Computed values

(10-11) Ni$_{2}$CuAl$_{4}$ surface (R-3m), film thickness 10.4 Å | DFT-PBEsol | density of states within about 0.2 eV of the Fermi level 0.467 states/eV per atom
InSb$_{2}$Te$_{4}$, two-dimensional structure | sX-LDA | density of states within about 0.4 eV of the Fermi level 0.352 states/eV per atom
Hf2Pt3 (Fmmm) | optPBE-vdW | density of states within about 0.4 eV of the Fermi level 0.474 states/eV per atom
(100) Y$_{2}$ScGe$_{2}$ surface (P4/mbm), film thickness 7.3 Å | SevenNet-0 (machine-learned potential) | surface energy 1.16 J/m²
(100) TiNbMoCo surface (Imm2), film thickness 8.0 Å | DFT-PBEsol (remark: doubtful: the cells may differ in a second way, such as a distortion that only some of them made, so their differences needn't come from the stated change) | spin polarisation near the Fermi level -5.73 % | largest spin moment on one atom 0.671 μB
LaSmRh$_{4}$Si$_{4}$ (Cmmm) | DFT-HSE06 | density of states within about 0.4 eV of the Fermi level 0.384 states/eV per atom | spin polarisation near the Fermi level 17.51 %
marcasite-type OsTe$_{2}$ | N12 | energy of formation -0.11 eV per atom
stannite Cu$_{2}$HgSnSe$_{4}$ (I-42m), Be dopant on a Sn site, substitution level 1/4 | PET-OMat-S (machine-learned potential) | substitution energy -0.09 eV
FePtNi (C2) | DFT-PBEsol | density of states within about 0.2 eV of the Fermi level 0.797 states/eV per atom | spin polarisation near the Fermi level -44.66 % | shear modulus (Hill average) 88.78 GPa | Young's modulus (Hill average) 236.1 GPa | largest spin moment on one atom 2.902 μB | Poisson's ratio (Hill average) 0.330
ScPd$_{7}$P$_{2}$ (I4/mmm), neutral P antisite on the Pd site (11-fold site), supercell size: 30 atoms, reference: pure elements | r2SCAN+rVV10 | defect formation energy 1.81 eV
Pb$_{3}$SnS$_{2}$Se$_{2}$ (Cmmm), neutral Pb vacancy (next to 2 S and 4 Se), supercell size: 32 atoms, reference: pure elements | DFT-PBEsol | defect formation energy 1.38 eV
CaCu3O4 (Cmmm), S substituting for O, 12.5% S | DFT-r2SCAN | net spin moment of the cell 1.994 μB | largest spin moment on one atom 0.566 μB
Ni$_{3}$AgIn$_{2}$ (P-6m2), Si dopant on an In site (6-fold site), substitution level 1/12 | DFT-r2SCAN | lattice constant a 5.087 Å | lattice constant c 4.379 Å | mean distance from the doped site to its 6 nearest neighbours 2.403 Å | change in volume per atom -1.364 %
(10-10) Mg$_{6}$In$_{2}$Ga surface (P-62m), film thickness 20.8 Å | r2SCAN+SOC (remark: doubtful: the k-mesh, or the interpolation on it, may be too coarse) | density of states within about 0.2 eV of the Fermi level 0.291 states/eV per atom
YScCu (P4/nmm) | DFT-PBEsol | energy of formation -0.15 eV per atom
(001) Pb$_{3}$S$_{2}$Se surface (Immm), film thickness 12.7 Å | SG4 | electron affinity 3.32 eV
MgZnSe$_{2}$ (P3m1), Cl dopant on a Se site (next to 1 Mg and 3 Zn), substitution level 1/18 | PET-OMat-S+D3(BJ) (machine-learned potential) | substitution energy 0.16 eV
spinel Mg$_{2}$SiO$_{4}$, Ir dopant on a Mg site, substitution level 1/8 | PET-OMat-S+D3(BJ) (machine-learned potential) | substitution energy 7.13 eV
(010) ScCr$_{2}$Te$_{4}$ surface (C2/m), film thickness 9.9 Å | DFT-PBEsol | work function 4.61 eV
RbMgBi (P4/nmm), neutral Rb vacancy, supercell size: 24 atoms, reference: pure elements | SevenNet-0 (machine-learned potential) | defect formation energy 0.96 eV
(001) RuPS surface (P2$_{1}$/c), film thickness 5.4 Å | DFT-PBEsol | calculated band gap 0.00 eV
Ge6Si5C (Pm), P substituting for Ge (site 2 of 6), 1 in 12 | DFT-PBEsol | substitution energy -0.22 eV
BaBi2O4 (R-3m) | r2SCAN+rVV10 | hole mass (harmonic mean over directions) 1.211 m_e
Nb6C5N (P-31m), neutral C vacancy (site 1 of 3), 36-atom cell, from the pure elements | DFT-PBEsol | defect formation energy 0.43 eV
MgCdS$_{2}$ (R3m), neutral Mg interstitial, supercell size: 32 atoms, reference: pure elements | LAK (remark: doubtful: it includes the strain energy of another functional's geometry) | defect formation energy 2.47 eV
(001) Hf$_{2}$CuGe surface (P2$_{1}$/m), film thickness 14.0 Å | PET-OMat-S (machine-learned potential) | surface energy 1.93 J/m²
TiAg$_{2}$Al (P4/mmm) | MACE-MPA-0 (machine-learned potential) | energy of formation -0.03 eV per atom
La2Sc2Ge2N (I4/mmm), (100) surface, 6.5 Å film | DFT-r2SCAN | mean distance to the nearest neighbour 2.518 Å | distance between the film's outermost nuclei 4.440 Å | shortest distance between two atoms 2.154 Å
(010) Ba$_{2}$Cu$_{3}$O$_{5}$ surface (Immm), film thickness 7.9 Å | MACE-MPA-0 (machine-learned potential) | surface energy 0.61 J/m²
Fe$_{6}$Pd$_{8}$CoNi (Cmmm) | HISS | calculated band gap 0.00 eV
HfTaMn$_{2}$ (Fm-3m) | DFT-r2SCAN | volume 14.8 Å³ per atom
TiTa$_{2}$WN$_{4}$ (P3m1) | DFT-r2SCAN | volume 10.4 Å³ per atom